Relaxed structures from a DFT study of the reaction Ga-N-H* + AlMe3 → Ga-N-AlMe2* + CH4 (next cycle's ligand exchange; following N-H* + GaMe3 → N-GaMe2* + CH4 and then N-GaMe2* + NH3 → N-GaMe(NH2)* + CH4 and then N-GaMe(NH2)* + NH3 → N-Ga(NH2)2* + CH4; the grafted Ga is bonded to one N and one NH2 of the surface) on β-Si3N4(0001) with 6.0 NH2 and 6.0 NH per nm²

They can include metastable forms, forms that only their symmetry keeps from distorting, and reference structures, such as a clean host or a free molecule. Many lattices were held, and may come from another functional. Learned potentials proposed many of the starting structures, and made any amorphous part.

A slab (1 Al, 3 C, 1 Ga, 57 H, 71 N and 45 Si atoms), relaxed in r2SCAN+rVV10 with the first 60 atoms held:
178
Lattice="13.1581 0 0 -6.5791 11.3953 0 0 0 27.5" pbc="T T F"
H 10.907 0.976 6
H 6.859 1.361 6
H 1.971 1.461 6
H 4.328 4.775 6
H 0.28 5.159 6
H 8.55 5.26 6
H -2.251 8.573 6
H 6.859 8.958 6
H 1.971 9.058 6
H 4.546 1.866 6.36
H -0.657 2.727 6.36
H 9.268 3.005 6.359
H -2.033 5.664 6.36
H 5.922 6.525 6.36
H 2.69 6.803 6.359
H 4.546 9.463 6.36
H -0.657 10.323 6.36
H -3.89 10.602 6.359
N 8.772 0 7.197
Si 10.487 0.212 7.197
Si 7.731 1.378 7.197
Si 1.52 2.207 7.197
N -0.203 2.392 7.197
N 4.609 2.426 7.197
N 8.752 2.779 7.197
N 2.193 3.798 7.197
Si 3.908 4.011 7.197
Si 1.152 5.177 7.197
Si 8.099 6.006 7.197
N -1.97 6.225 7.197
N 6.376 6.19 7.197
N 2.173 6.577 7.197
N -4.386 7.597 7.197
Si -2.672 7.809 7.197
Si 7.731 8.975 7.197
Si 1.52 9.804 7.197
N -0.203 9.989 7.197
N 4.609 10.023 7.197
N -4.406 10.375 7.197
N 4.386 0 8.649
N 10.985 1.02 8.649
N 1.97 1.372 8.649
N 6.782 1.406 8.649
Si 5.059 1.591 8.649
Si -1.152 2.42 8.649
Si 9.251 3.586 8.649
N -2.193 3.798 8.649
N 4.406 4.818 8.649
N 0.203 5.205 8.649
N 8.549 5.171 8.649
Si -1.52 5.39 8.649
Si 5.427 6.218 8.649
Si 2.672 7.384 8.649
N 4.386 7.597 8.649
N -2.173 8.617 8.649
N 1.97 8.969 8.649
N 6.782 9.003 8.649
Si 5.059 9.188 8.649
Si -1.152 10.017 8.649
Si -3.908 11.183 8.649
N 8.776 0 10.121
Si 10.501 0.194 10.101
Si 7.744 1.393 10.098
Si 1.506 2.209 10.1
N -0.216 2.397 10.09
N 4.617 2.413 10.089
N 8.76 2.796 10.094
N 2.194 3.8 10.128
Si 3.915 3.997 10.096
Si 1.158 5.187 10.102
Si 8.087 6.011 10.102
N -1.964 6.213 10.094
N 6.361 6.196 10.094
N 2.184 6.588 10.093
N -4.391 7.604 10.136
Si -2.667 7.798 10.103
Si 7.726 8.993 10.112
Si 1.509 9.809 10.088
N -0.215 9.983 10.092
N 4.616 9.998 10.12
N -4.404 10.391 10.094
N 11.001 1 11.543
N 6.799 1.42 11.547
Si 5.083 1.575 11.539
N 4.419 4.798 11.549
Si 2.674 7.396 11.546
N 1.957 8.97 11.54
Si -3.903 11.206 11.545
N 1.958 1.38 11.552
Si -1.16 2.409 11.552
Si 9.246 3.607 11.558
N -2.192 3.799 11.643
N 0.218 5.229 11.557
N 8.534 5.182 11.555
Si -1.505 5.386 11.556
Si 5.42 6.209 11.553
N -2.161 8.593 11.558
N 6.79 9.031 11.583
Si 5.059 9.205 11.629
Si -1.161 9.998 11.55
N -2.184 11.388 11.624
N 4.387 7.595 11.67
N -0.143 2.439 12.924
N 4.56 2.42 12.917
N 8.744 2.748 12.942
N -2.018 6.248 12.939
N 6.434 6.23 12.929
N 2.182 6.526 12.943
N -0.154 10.022 12.937
N -4.373 10.335 12.93
Si 10.502 0.232 13.017
Si 7.725 1.384 13.013
Si 1.546 2.214 13.018
Si 3.911 3.99 12.993
Si 1.143 5.156 13.022
Si 8.128 6.012 13.022
Si -2.672 7.823 13.026
Si 7.756 8.98 13.017
Si 1.539 9.859 12.952
N 4.543 10.026 13.041
N 8.782 0.022 13.139
N 2.207 3.806 13.169
N -4.38 7.603 13.185
H 4.136 1.793 13.602
H 9.525 2.643 13.601
H -0.478 3.122 13.606
H -2.437 5.614 13.621
H 2.977 6.404 13.568
H 6.058 6.842 13.648
H -3.611 10.286 13.609
H -0.476 10.732 13.6
H 1.797 7.986 14.329
N 10.87 1.242 14.364
N 6.732 1.264 14.419
N 2.118 1.4 14.424
N 4.443 4.823 14.405
N 0.147 5.091 14.423
N 8.679 5.188 14.428
N -2.236 8.73 14.427
N 2.056 8.974 14.398
H 11.84 1.495 14.49
H 5.451 4.877 14.5
H -0.539 5.824 14.546
N 6.829 9.039 14.497
H 1.844 0.44 14.578
H 6.046 1.988 14.581
H 8.433 4.217 14.56
H -1.261 8.957 14.56
Ga 4.074 9.185 14.72
H 6.489 9.977 14.689
H 4.287 6.615 14.967
H 10.483 0.852 15.223
H 1.635 9.354 15.245
H 7.242 1.045 15.267
H 2.098 1.941 15.279
H 4.022 4.486 15.265
H 0.635 4.899 15.289
H 8.675 5.709 15.294
H -2.657 8.414 15.291
H 7.401 8.749 15.286
N 4.353 7.455 15.562
H 5.337 7.488 15.83
N 4.113 10.385 16.178
H 4.987 10.887 16.298
H 2.408 4.723 16.473
H 0.928 7.696 16.648
H 3.968 9.881 17.049
H 3.925 4.446 17.346
C 3.031 5.084 17.305
Al 3.407 7.048 17.282
H 1.73 9.133 17.318
C 1.676 8.037 17.378
H 2.465 4.855 18.217
H 1.24 7.822 18.363
H 5.699 7.027 18.498
C 4.759 7.581 18.632
H 5.027 8.645 18.633
H 4.421 7.352 19.651

A slab (1 Al, 2 C, 1 Ga, 53 H, 71 N and 45 Si atoms), relaxed in r2SCAN+rVV10 with the first 60 atoms held:
173
Lattice="13.1581 0 0 -6.5791 11.3953 0 0 0 27.5" pbc="T T F"
H 10.907 0.976 6
H 6.859 1.361 6
H 1.971 1.461 6
H 4.328 4.775 6
H 0.28 5.159 6
H 8.55 5.26 6
H -2.251 8.573 6
H 6.859 8.958 6
H 1.971 9.058 6
H 4.546 1.866 6.36
H -0.657 2.727 6.36
H 9.268 3.005 6.359
H -2.033 5.664 6.36
H 5.922 6.525 6.36
H 2.69 6.803 6.359
H 4.546 9.463 6.36
H -0.657 10.323 6.36
H -3.89 10.602 6.359
N 8.772 0 7.197
Si 10.487 0.212 7.197
Si 7.731 1.378 7.197
Si 1.52 2.207 7.197
N -0.203 2.392 7.197
N 4.609 2.426 7.197
N 8.752 2.779 7.197
N 2.193 3.798 7.197
Si 3.908 4.011 7.197
Si 1.152 5.177 7.197
Si 8.099 6.006 7.197
N -1.97 6.225 7.197
N 6.376 6.19 7.197
N 2.173 6.577 7.197
N -4.386 7.597 7.197
Si -2.672 7.809 7.197
Si 7.731 8.975 7.197
Si 1.52 9.804 7.197
N -0.203 9.989 7.197
N 4.609 10.023 7.197
N -4.406 10.375 7.197
N 4.386 0 8.649
N 10.985 1.02 8.649
N 1.97 1.372 8.649
N 6.782 1.406 8.649
Si 5.059 1.591 8.649
Si -1.152 2.42 8.649
Si 9.251 3.586 8.649
N -2.193 3.798 8.649
N 4.406 4.818 8.649
N 0.203 5.205 8.649
N 8.549 5.171 8.649
Si -1.52 5.39 8.649
Si 5.427 6.218 8.649
Si 2.672 7.384 8.649
N 4.386 7.597 8.649
N -2.173 8.617 8.649
N 1.97 8.969 8.649
N 6.782 9.003 8.649
Si 5.059 9.188 8.649
Si -1.152 10.017 8.649
Si -3.908 11.183 8.649
Si 10.5 0.194 10.101
Si 7.745 1.393 10.098
Si 1.505 2.21 10.099
N -0.22 2.396 10.093
N 4.621 2.417 10.088
N 8.762 2.794 10.095
N 2.193 3.801 10.126
Si 3.914 4 10.101
Si 1.156 5.187 10.102
Si 8.084 6.01 10.103
N -1.963 6.211 10.094
N 6.356 6.193 10.102
N 2.182 6.589 10.094
N 8.767 7.601 10.123
Si -2.671 7.796 10.1
Si 7.727 8.989 10.116
Si 1.507 9.807 10.088
N -0.214 9.983 10.091
N 4.617 10.002 10.113
N -4.403 10.389 10.087
N 2.196 11.394 10.13
N 10.99 1.004 11.55
N 1.956 1.38 11.546
Si 5.083 1.572 11.532
Si 2.676 7.393 11.547
N 1.949 8.969 11.546
Si -1.17 9.993 11.545
Si -3.901 11.206 11.533
N 6.802 1.421 11.551
Si -1.166 2.412 11.553
Si 9.243 3.613 11.557
N -2.194 3.803 11.647
N 4.409 4.796 11.563
N 0.218 5.228 11.559
N 8.526 5.181 11.556
Si -1.506 5.392 11.56
Si 5.419 6.206 11.569
N -2.161 8.588 11.552
N 6.799 9.032 11.588
Si 5.077 9.201 11.607
N -2.182 11.388 11.608
N 4.386 7.599 11.662
N -0.153 2.428 12.929
N 4.553 2.407 12.912
N 8.749 2.744 12.941
N -2.01 6.255 12.945
N 2.19 6.522 12.949
Si 1.519 9.859 12.95
N -0.168 10.023 12.937
N -4.363 10.346 12.913
Si 10.493 0.223 13.015
Si 7.721 1.388 13.017
Si 1.538 2.201 13.014
Si 3.903 3.976 13.004
Si 1.146 5.153 13.02
Si 8.109 6.016 13.024
N 6.413 6.21 12.955
Si -2.689 7.824 13.021
N 4.525 10.026 13.002
N 8.769 7.597 13.138
Si 7.767 8.998 13.052
N 8.773 0.019 13.181
N 2.196 3.794 13.169
H 4.131 1.776 13.594
H 9.516 2.681 13.614
H -0.481 3.119 13.607
H -2.443 5.625 13.624
H 2.974 6.421 13.596
H -3.616 10.316 13.607
H -0.507 10.715 13.608
H 5.984 6.698 13.748
H 1.761 7.959 14.304
N 10.909 1.192 14.384
N 6.716 1.293 14.421
N 2.102 1.379 14.422
N 0.152 5.09 14.426
N 8.68 5.205 14.436
N -2.279 8.734 14.423
N 2.028 8.945 14.392
H 11.883 1.436 14.503
H 6.022 2.019 14.54
N 4.39 4.752 14.463
H -0.545 5.813 14.546
Ga 4.08 9.023 14.547
H 1.84 0.413 14.564
H 8.381 4.251 14.586
H 5.385 4.836 14.633
H -1.314 8.922 14.645
N 7.051 9.192 14.59
H 6.558 10.07 14.705
H 6.52 8.434 15.025
H 4.448 6.602 15.053
H -2.84 8.552 15.245
H 1.618 9.324 15.242
H 10.492 0.896 15.255
H 7.22 1.128 15.283
H 2.048 1.911 15.281
H 3.914 4.41 15.288
H 0.641 4.899 15.291
H 8.612 5.754 15.284
N 4.739 7.517 15.381
N 4.215 9.951 16.333
H 5.013 10.57 16.444
H 3.408 10.472 16.663
Al 4.468 8.126 17.122
H 1.878 7.719 17.242
H 6.922 8.593 17.791
C 2.727 7.631 17.935
H 2.732 6.583 18.266
C 6.061 8.115 18.279
H 6.373 7.09 18.518
H 2.475 8.223 18.824
H 5.909 8.622 19.239

A slab (1 Al, 2 C, 1 Ga, 53 H, 71 N and 45 Si atoms), relaxed in r2SCAN+rVV10 with the first 60 atoms held:
173
Lattice="13.1581 0 0 -6.5791 11.3953 0 0 0 27.5" pbc="T T F"
H 10.907 0.976 6
H 6.859 1.361 6
H 1.971 1.461 6
H 4.328 4.775 6
H 0.28 5.159 6
H 8.55 5.26 6
H -2.251 8.573 6
H 6.859 8.958 6
H 1.971 9.058 6
H 4.546 1.866 6.36
H -0.657 2.727 6.36
H 9.268 3.005 6.359
H -2.033 5.664 6.36
H 5.922 6.525 6.36
H 2.69 6.803 6.359
H 4.546 9.463 6.36
H -0.657 10.323 6.36
H -3.89 10.602 6.359
N 8.772 0 7.197
Si 10.487 0.212 7.197
Si 7.731 1.378 7.197
Si 1.52 2.207 7.197
N -0.203 2.392 7.197
N 4.609 2.426 7.197
N 8.752 2.779 7.197
N 2.193 3.798 7.197
Si 3.908 4.011 7.197
Si 1.152 5.177 7.197
Si 8.099 6.006 7.197
N -1.97 6.225 7.197
N 6.376 6.19 7.197
N 2.173 6.577 7.197
N -4.386 7.597 7.197
Si -2.672 7.809 7.197
Si 7.731 8.975 7.197
Si 1.52 9.804 7.197
N -0.203 9.989 7.197
N 4.609 10.023 7.197
N -4.406 10.375 7.197
N 4.386 0 8.649
N 10.985 1.02 8.649
N 1.97 1.372 8.649
N 6.782 1.406 8.649
Si 5.059 1.591 8.649
Si -1.152 2.42 8.649
Si 9.251 3.586 8.649
N -2.193 3.798 8.649
N 4.406 4.818 8.649
N 0.203 5.205 8.649
N 8.549 5.171 8.649
Si -1.52 5.39 8.649
Si 5.427 6.218 8.649
Si 2.672 7.384 8.649
N 4.386 7.597 8.649
N -2.173 8.617 8.649
N 1.97 8.969 8.649
N 6.782 9.003 8.649
Si 5.059 9.188 8.649
Si -1.152 10.017 8.649
Si -3.908 11.183 8.649
Si 10.5 0.194 10.101
Si 7.745 1.393 10.098
Si 1.504 2.21 10.098
N -0.22 2.396 10.093
N 4.62 2.417 10.088
N 8.762 2.794 10.095
N 2.193 3.801 10.127
Si 3.914 4 10.101
Si 1.156 5.187 10.101
Si 8.084 6.01 10.103
N -1.963 6.211 10.094
N 6.356 6.192 10.102
N 2.182 6.589 10.094
N 8.767 7.601 10.123
Si -2.67 7.796 10.1
Si 7.728 8.99 10.116
Si 1.507 9.807 10.088
N -0.214 9.984 10.091
N 4.617 10.002 10.113
N -4.403 10.389 10.087
N 2.196 11.394 10.131
N 1.956 1.38 11.546
Si 5.083 1.571 11.532
Si 2.676 7.393 11.547
N 1.949 8.968 11.546
Si -1.17 9.993 11.544
Si -3.901 11.206 11.533
N 10.99 1.003 11.55
N 6.802 1.421 11.551
Si -1.166 2.412 11.553
Si 9.243 3.613 11.557
N -2.194 3.803 11.647
N 4.409 4.796 11.563
N 0.218 5.228 11.559
N 8.527 5.181 11.556
Si -1.506 5.391 11.56
Si 5.419 6.206 11.569
N -2.161 8.589 11.552
N 6.799 9.032 11.588
Si 5.077 9.201 11.607
N -2.182 11.388 11.608
N 4.386 7.598 11.662
N -0.154 2.429 12.929
N 4.551 2.407 12.911
N 8.749 2.744 12.942
N -2.01 6.255 12.944
N 2.19 6.522 12.949
Si 1.519 9.859 12.949
N -0.168 10.023 12.936
N -4.362 10.345 12.913
Si 10.493 0.223 13.016
Si 7.721 1.389 13.017
Si 1.538 2.201 13.014
Si 3.903 3.975 13.004
Si 1.146 5.153 13.02
Si 8.11 6.017 13.024
N 6.414 6.21 12.954
Si -2.688 7.824 13.021
N 4.525 10.025 13.003
N 8.769 7.598 13.14
Si 7.768 8.998 13.052
N 8.773 0.019 13.18
N 2.196 3.794 13.17
H 4.126 1.775 13.591
H 9.517 2.681 13.613
H -0.48 3.121 13.606
H -2.443 5.625 13.624
H 2.972 6.424 13.599
H -3.614 10.314 13.606
H -0.506 10.717 13.607
H 5.985 6.699 13.747
H 1.758 7.961 14.309
N 10.909 1.19 14.385
N 6.715 1.294 14.42
N 2.102 1.379 14.421
N 0.152 5.091 14.426
N 8.681 5.204 14.435
N -2.276 8.734 14.422
N 2.027 8.947 14.394
H 11.883 1.437 14.502
H 6.015 2.016 14.532
N 4.395 4.75 14.461
H -0.546 5.813 14.543
Ga 4.078 9.02 14.548
H 1.84 0.412 14.563
H 8.381 4.251 14.585
H 5.39 4.834 14.626
H -1.311 8.924 14.639
N 7.05 9.195 14.589
H 6.549 10.069 14.695
H 4.453 6.597 15.045
H 6.519 8.436 15.023
H -2.832 8.55 15.246
H 1.617 9.329 15.242
H 10.493 0.895 15.257
H 7.217 1.138 15.285
H 2.048 1.91 15.28
H 3.924 4.406 15.289
H 0.641 4.903 15.291
H 8.614 5.754 15.283
N 4.736 7.513 15.378
N 4.22 9.943 16.337
H 5.023 10.556 16.447
H 3.418 10.47 16.67
Al 4.468 8.113 17.121
H 1.869 7.769 17.261
H 6.918 8.582 17.823
C 2.727 7.613 17.931
H 2.708 6.547 18.193
C 6.054 8.094 18.29
H 6.368 7.067 18.522
H 2.505 8.153 18.861
H 5.883 8.588 19.254

A slab (1 Al, 2 C, 1 Ga, 53 H, 71 N and 45 Si atoms), relaxed in r2SCAN+rVV10 with the first 60 atoms held:
173
Lattice="13.1581 0 0 -6.5791 11.3953 0 0 0 27.5" pbc="T T F"
H 10.907 0.976 6
H 6.859 1.361 6
H 1.971 1.461 6
H 4.328 4.775 6
H 0.28 5.159 6
H 8.55 5.26 6
H -2.251 8.573 6
H 6.859 8.958 6
H 1.971 9.058 6
H 4.546 1.866 6.36
H -0.657 2.727 6.36
H 9.268 3.005 6.359
H -2.033 5.664 6.36
H 5.922 6.525 6.36
H 2.69 6.803 6.359
H 4.546 9.463 6.36
H -0.657 10.323 6.36
H -3.89 10.602 6.359
N 8.772 0 7.197
Si 10.487 0.212 7.197
Si 7.731 1.378 7.197
Si 1.52 2.207 7.197
N -0.203 2.392 7.197
N 4.609 2.426 7.197
N 8.752 2.779 7.197
N 2.193 3.798 7.197
Si 3.908 4.011 7.197
Si 1.152 5.177 7.197
Si 8.099 6.006 7.197
N -1.97 6.225 7.197
N 6.376 6.19 7.197
N 2.173 6.577 7.197
N -4.386 7.597 7.197
Si -2.672 7.809 7.197
Si 7.731 8.975 7.197
Si 1.52 9.804 7.197
N -0.203 9.989 7.197
N 4.609 10.023 7.197
N -4.406 10.375 7.197
N 4.386 0 8.649
N 10.985 1.02 8.649
N 1.97 1.372 8.649
N 6.782 1.406 8.649
Si 5.059 1.591 8.649
Si -1.152 2.42 8.649
Si 9.251 3.586 8.649
N -2.193 3.798 8.649
N 4.406 4.818 8.649
N 0.203 5.205 8.649
N 8.549 5.171 8.649
Si -1.52 5.39 8.649
Si 5.427 6.218 8.649
Si 2.672 7.384 8.649
N 4.386 7.597 8.649
N -2.173 8.617 8.649
N 1.97 8.969 8.649
N 6.782 9.003 8.649
Si 5.059 9.188 8.649
Si -1.152 10.017 8.649
Si -3.908 11.183 8.649
N 8.772 -0.001 10.126
Si 10.494 0.202 10.098
Si 7.743 1.393 10.098
Si 1.504 2.208 10.1
N -0.219 2.397 10.093
N 4.615 2.411 10.089
N 8.757 2.798 10.096
N 2.192 3.798 10.129
Si 3.914 3.998 10.103
Si 1.156 5.188 10.103
Si 8.083 6.008 10.105
N -1.963 6.212 10.095
N 6.357 6.192 10.104
N 2.181 6.588 10.093
N -4.388 7.599 10.129
Si -2.667 7.796 10.102
Si 7.732 8.986 10.105
Si 1.509 9.806 10.095
N -0.215 9.978 10.095
N 4.615 10.011 10.097
N -4.4 10.385 10.091
N 10.978 1.018 11.54
N 1.952 1.369 11.55
N 6.798 1.415 11.548
Si 5.08 1.563 11.533
Si 2.675 7.396 11.549
N 1.961 8.971 11.548
Si -3.901 11.197 11.544
Si -1.169 2.415 11.55
Si 9.24 3.613 11.559
N -2.197 3.806 11.646
N 4.41 4.793 11.566
N 0.215 5.23 11.559
N 8.522 5.185 11.564
Si -1.508 5.391 11.56
Si 5.415 6.206 11.572
N 4.387 7.6 11.649
N -2.165 8.588 11.562
N 6.79 9.021 11.566
Si 5.063 9.205 11.577
Si -1.152 9.985 11.56
N -2.181 11.374 11.631
N -0.158 2.425 12.928
N 4.548 2.404 12.905
N 8.743 2.744 12.943
N -2.028 6.247 12.946
N 2.19 6.522 12.942
N -0.138 10.001 12.949
N -4.382 10.332 12.934
Si 10.491 0.227 13.005
Si 7.72 1.38 13.014
Si 1.534 2.205 13.009
Si 3.899 3.971 13.006
Si 1.148 5.159 13.019
Si 8.091 6.008 13.034
N 6.401 6.221 12.964
Si -2.695 7.817 13.023
Si 7.74 8.98 13.009
Si 1.565 9.835 12.986
N 4.541 10.049 12.952
N 8.776 0.023 13.172
N 2.19 3.793 13.16
N 8.754 7.599 13.172
H 4.14 1.776 13.598
H 9.514 2.672 13.611
H -0.487 3.113 13.607
H -2.455 5.613 13.624
H 2.961 6.451 13.605
H -3.602 10.243 13.59
H -0.469 10.704 13.613
H 5.95 6.65 13.788
N 10.909 1.184 14.384
N 6.711 1.289 14.415
N 2.11 1.388 14.416
N 0.153 5.095 14.425
N 8.66 5.193 14.445
N -2.27 8.739 14.42
N 2.164 8.993 14.422
H 1.907 0.406 14.525
H 11.887 1.408 14.512
H 6.026 2.024 14.537
N 4.361 4.718 14.477
H -0.534 5.829 14.542
H 1.89 8.012 14.454
Ga 4.469 9.033 14.54
N 6.801 9.173 14.488
H 8.372 4.231 14.566
H -1.292 8.953 14.561
H 5.339 4.877 14.677
H 7.02 10.068 14.915
H 4.279 6.578 15.102
H 10.487 0.876 15.249
H 6.937 8.436 15.174
H 7.212 1.114 15.277
H 2.049 1.897 15.286
H 3.875 4.375 15.296
H 0.652 4.921 15.289
H 8.549 5.719 15.303
H -2.714 8.441 15.278
H 1.828 9.445 15.269
N 4.775 7.413 15.385
N 4.471 9.923 16.352
H 5.202 10.605 16.529
H 3.602 10.369 16.63
Al 4.698 8.083 17.116
H 7.264 8.465 17.526
H 2.147 7.8 17.558
C 3.064 7.653 18.148
C 6.419 8.056 18.098
H 6.705 7.03 18.366
H 3.05 6.604 18.471
H 6.383 8.618 19.039
H 2.953 8.251 19.061

A slab (1 Al, 2 C, 1 Ga, 53 H, 71 N and 45 Si atoms), relaxed in r2SCAN+rVV10 with the first 60 atoms held:
173
Lattice="13.1581 0 0 -6.5791 11.3953 0 0 0 27.5" pbc="T T F"
H 10.907 0.976 6
H 6.859 1.361 6
H 1.971 1.461 6
H 4.328 4.775 6
H 0.28 5.159 6
H 8.55 5.26 6
H -2.251 8.573 6
H 6.859 8.958 6
H 1.971 9.058 6
H 4.546 1.866 6.36
H -0.657 2.727 6.36
H 9.268 3.005 6.359
H -2.033 5.664 6.36
H 5.922 6.525 6.36
H 2.69 6.803 6.359
H 4.546 9.463 6.36
H -0.657 10.323 6.36
H -3.89 10.602 6.359
N 8.772 0 7.197
Si 10.487 0.212 7.197
Si 7.731 1.378 7.197
Si 1.52 2.207 7.197
N -0.203 2.392 7.197
N 4.609 2.426 7.197
N 8.752 2.779 7.197
N 2.193 3.798 7.197
Si 3.908 4.011 7.197
Si 1.152 5.177 7.197
Si 8.099 6.006 7.197
N -1.97 6.225 7.197
N 6.376 6.19 7.197
N 2.173 6.577 7.197
N -4.386 7.597 7.197
Si -2.672 7.809 7.197
Si 7.731 8.975 7.197
Si 1.52 9.804 7.197
N -0.203 9.989 7.197
N 4.609 10.023 7.197
N -4.406 10.375 7.197
N 4.386 0 8.649
N 10.985 1.02 8.649
N 1.97 1.372 8.649
N 6.782 1.406 8.649
Si 5.059 1.591 8.649
Si -1.152 2.42 8.649
Si 9.251 3.586 8.649
N -2.193 3.798 8.649
N 4.406 4.818 8.649
N 0.203 5.205 8.649
N 8.549 5.171 8.649
Si -1.52 5.39 8.649
Si 5.427 6.218 8.649
Si 2.672 7.384 8.649
N 4.386 7.597 8.649
N -2.173 8.617 8.649
N 1.97 8.969 8.649
N 6.782 9.003 8.649
Si 5.059 9.188 8.649
Si -1.152 10.017 8.649
Si -3.908 11.183 8.649
Si 10.5 0.194 10.101
Si 7.745 1.393 10.098
Si 1.504 2.21 10.098
N -0.22 2.396 10.093
N 4.621 2.417 10.088
N 8.763 2.794 10.095
N 2.193 3.8 10.127
Si 3.914 4 10.101
Si 1.156 5.187 10.101
Si 8.084 6.011 10.102
N -1.963 6.211 10.094
N 6.356 6.193 10.102
N 2.182 6.589 10.094
N 8.767 7.601 10.123
Si -2.671 7.796 10.1
Si 7.728 8.99 10.116
Si 1.507 9.807 10.088
N -0.214 9.983 10.091
N 4.617 10.001 10.113
N -4.403 10.389 10.087
N 2.196 11.394 10.13
N 1.957 1.38 11.546
Si 5.084 1.571 11.532
Si 2.676 7.393 11.547
N 1.95 8.969 11.546
Si -1.17 9.993 11.544
Si -3.901 11.206 11.533
N 10.99 1.003 11.55
N 6.802 1.42 11.55
Si -1.166 2.412 11.553
Si 9.243 3.613 11.557
N -2.194 3.803 11.647
N 4.409 4.796 11.563
N 0.218 5.227 11.559
N 8.527 5.182 11.556
Si -1.506 5.391 11.56
Si 5.419 6.206 11.569
N -2.161 8.589 11.552
N 6.799 9.032 11.587
Si 5.077 9.201 11.607
N -2.182 11.388 11.609
N 4.386 7.598 11.662
N -0.153 2.427 12.929
N 4.553 2.407 12.911
N 8.748 2.745 12.941
N -2.009 6.255 12.944
N 2.19 6.522 12.949
Si 1.519 9.859 12.949
N -0.168 10.022 12.937
N -4.362 10.346 12.913
Si 10.493 0.223 13.015
Si 7.721 1.388 13.017
Si 1.538 2.201 13.014
Si 3.903 3.975 13.004
Si 1.147 5.153 13.02
Si 8.11 6.017 13.024
N 6.414 6.209 12.954
Si -2.688 7.824 13.021
N 4.525 10.025 13.002
N 8.769 7.598 13.139
Si 7.767 8.998 13.051
N 8.773 0.019 13.18
N 2.197 3.793 13.17
H 4.131 1.775 13.593
H 9.515 2.683 13.614
H -0.482 3.118 13.606
H -2.441 5.626 13.624
H 2.972 6.424 13.599
H -3.617 10.317 13.607
H -0.508 10.713 13.608
H 5.985 6.698 13.747
H 1.757 7.962 14.311
N 10.908 1.191 14.385
N 6.717 1.294 14.421
N 2.1 1.378 14.422
N 0.154 5.09 14.426
N 8.681 5.205 14.435
N -2.278 8.732 14.424
N 2.027 8.948 14.394
H 11.883 1.432 14.506
H 6.023 2.021 14.542
N 4.393 4.751 14.462
Ga 4.08 9.022 14.549
H 1.836 0.413 14.566
H 8.38 4.252 14.588
H 5.388 4.834 14.63
H -0.541 5.814 14.55
H -1.313 8.916 14.649
N 7.049 9.194 14.588
H 6.549 10.069 14.696
H 6.521 8.435 15.026
H 4.451 6.599 15.053
H -2.841 8.55 15.245
H 1.618 9.332 15.243
H 10.488 0.896 15.255
H 7.22 1.127 15.284
H 2.053 1.911 15.28
H 3.919 4.41 15.289
H 0.642 4.892 15.29
H 8.62 5.755 15.283
N 4.733 7.515 15.385
N 4.224 9.952 16.333
H 5.022 10.572 16.438
H 3.418 10.473 16.665
Al 4.469 8.126 17.126
H 1.868 7.8 17.273
H 6.935 8.533 17.789
C 2.726 7.649 17.945
H 2.697 6.588 18.227
C 6.057 8.107 18.29
H 6.333 7.084 18.578
H 2.511 8.208 18.864
H 5.919 8.66 19.227
